transition state in the aqueous oxidation of the Si-B bond of SiH2(OH)-BH3⁻ (a cluster model of boron-doped silicon) by HO2⁻, 3 further explicit waters, etchant at 1 mol/L, one-step oxidation; at this point: Si-O forms, B-O forms, Si-B breaks, O-O breaks and H transfer by ωB97M-V/SMD//B3LYP-D4 (remark: continuum solvation is poor at so high a charge) => Si-B Wiberg bond order (bond to the leaving group) 0.83, intrinsic atomic orbital charge on the central Si 1.01 e, intrinsic atomic orbital charge on the leaving B -0.75 e, Si-O Wiberg bond order (forming bond) 0.45